{"compound": "GaN capped with Si₃N₄ on its polar surfaces", "system": "Si atom (bonded to 4 N at 1.69 to 1.81 Å; 2.9 Å from the defect's centre; 3.2 Å into the amorphous Si3N4 from the interface at the N face (000-1) of GaN) at an N vacancy (charge +1; 5.5 Å into the amorphous Si3N4 from the interface at the Ga face (0001) of GaN) in a stack", "method": "r2SCAN ΔSCF on HSE06 geometries", "remark": "atoms' shifts narrowly missed their lab check; one small model of the interface; the frozen core made Si's shifts 12% too large in test molecules", "Si 2p CLS vs. the same atom with the defect absent [eV]": 0.67}
{"compound": "As• defect bonded to one each of Al, Ga and In near the Al₂O₃/In₀.₅Ga₀.₅As(001) (As-terminated) interface", "system": "1.0 Å into the In0.5Ga0.5As from interface 2, the lower As-terminated (001) face of In0.5Ga0.5As against Al2O3, total charge +1, reaction: As-H + H on an anion → bare As + H2", "method": "HISS", "remark": "one path at one site in one model; the bonds that change differ from those named; an end point may not be fully relaxed; more than one step, with one saddle converged; the path dips below its start; a lower spin state wasn't relaxed; not checked against measurements", "forward activation energy [eV]": 1.51}
{"compound": "gaseous Si(OH)(CH3)2(N(CH3)2)", "method": "ωB97X-D3(BJ)", "electric dipole magnitude [D]": 1.50}
{"compound": "a-Si₃N₄ with 4.3 NH₂/nm² and 4.3 NH/nm²", "system": "F atom (in C4F5; bonded to C; F-C 1.37 Å; one of 3 alike) of reacted hexafluorobutadiene (split into C4F5 (on N) and F (on Si)), adsorbed at an areal density of 0.86/nm²", "method": "r2SCAN on r2SCAN+rVV10 geometries", "remark": "one small patch, and a learned potential made the glass; the surface is metastable, as it has a lower form; other products may be lower", "ground-state q_Bader(F) [e]": -0.65, "range (max − min) of F 1s shifts over like atoms in the initial-state approximation [eV]": 0.76}
{"compound": "a-GaZnO (Ga:Zn = 1:1)", "system": "O atom (bonded to 2 Ga and 2 Zn; to 2 Ga and 1 Zn without the defect; 2.82 Å from the defect) at an O vacancy (charge +2; the missing O was bonded to 1 Ga and 3 Zn; nearest metals Zn at 2.0 Å, Zn at 2.3 Å, Zn at 2.5 Å, Ga at 3.2 Å and Ga at 3.2 Å)", "method": "HSE06 on r2SCAN geometries", "remark": "such values missed their lab check; a learned potential made the glass; includes a lasting rearrangement of the glass", "¹⁷O NMR quadrupolar coupling parameter C_Q [MHz]": -3.83}
{"compound": "CN* → C* + N* on Si/Ti-terminated Ti₅Si₃(0001)", "method": "harmonic transition-state theory on rev-vdW-DF2", "remark": "this method missed its lab check on barriers; the program warned about an electronic state", "base-10 logarithm of the forward reaction rate constant in s⁻¹ at 200 °C": -3.1, "base-10 logarithm of the forward reaction rate constant in s⁻¹ at 300 °C": -0.2, "base-10 logarithm of the forward reaction rate constant in s⁻¹ at 400 °C": 1.8}
{"compound": "gas-phase dissociative electron attachment e⁻ + SnMe3(OH) → SnMe2(OH)⁻ + CH3", "method": "B2GP-PLYP-D3(BJ)//ωB97X-D3(BJ)", "remark": "not checked against measurements", "thermochemical threshold at 0 K [eV]": 1.00}
{"compound": "gas-phase reaction GeH2(OH2) → GeH2 + H2O", "method": "a collision-limit estimate on CCSD(T)//PBE0-D3(BJ)", "remark": "not checked against measurements", "common logarithm of an upper bound on the high-pressure-limit rate constant in s⁻¹ at 200 °C": 10.9, "common logarithm of an upper bound on the high-pressure-limit rate constant in s⁻¹ at 300 °C": 11.8, "common logarithm of an upper bound on the high-pressure-limit rate constant in s⁻¹ at 400 °C": 12.3}
{"compound": "the reaction CH3CHCH2* → CH2CHCH2* + H* on Co/Si-terminated CoSi2(110)", "method": "harmonic transition-state theory on RPBE//rev-vdW-DF2", "base-10 logarithm of the forward reaction rate constant in s⁻¹ at 200 °C": 3.1, "base-10 logarithm of the forward reaction rate constant in s⁻¹ at 300 °C": 4.8, "base-10 logarithm of the forward reaction rate constant in s⁻¹ at 400 °C": 6.0, "log10(k_rev/s⁻¹) at 300 °C, per site at unit coverages": 9.6, "log10 of the fraction of gas-phase collisions with the surface that lead to reaction at 300 °C": -8.2}
{"compound": "tetragonal (P42/nmc) Hf0.5Zr0.5O2 with La on 3.12% of the cation sites, Sc on 3.12% of the cation sites and compensating vacancies on 1.56% of the O sites", "system": "stress-free, one quasi-random Hf15Zr15LaScO63 cell", "method": "r2SCAN+rVV10", "remark": "the tetragonal cell is distorted, and is tetragonal only on average", "mean Z* of La [e]": 4.20, "mean Z* of Hf [e]": 5.25, "mean Z* of Zr [e]": 5.35, "mean Z* of Sc [e]": 3.94, "mean Z* of O [e]": -2.65}
{"compound": "bare Mo(110)", "system": "bis(ethylbenzene)molybdenum adsorbed on a full inhibitor layer of bis(dimethylamino)dimethylsilane (bound by SiMe2(NMe2)2 → SiC6H17N2* + ½ H2; 2.0 per nm²), 1.54 nm² cell", "method": "transition-state theory on rev-vdW-DF2//r2SCAN+rVV10", "remark": "not checked against measurements; a structure isn't fully relaxed; with estimated vibrations", "Arrhenius activation energy for molecular desorption (250 °C) [eV]": 0.62, "common logarithm of k_des in s⁻¹ for the molecularly adsorbed species leaving intact at 150 °C": 11.0, "common logarithm of k_des in s⁻¹ for the molecularly adsorbed species leaving intact at 250 °C": 12.5}
{"compound": "an extra Al atom in amorphous silicon oxycarbide with 9% C and no H", "system": "charge +1, mean over cells' lowest sites", "method": "r2SCAN meta-GGA", "remark": "the glass is a bond-switching model", "QB(Al) [e]": 1.79, "net spin magnetization [Bohr magnetons]": 0}